Calculated properties

V4WRu (space group P4/mmm) by PBEsol => minimum optical phonon frequency ω_min at the Γ point (imaginary modes negative) 89.82 cm^-1, phonon-limited basal-plane resistivity at 300 K 6.170 micro-ohm cm, phonon-limited electrical resistivity ρc at 300 K 10.04 micro-ohm cm, electron-phonon coupling strength λ 0.234, electron mean free path λ (300 K) 13.61 nm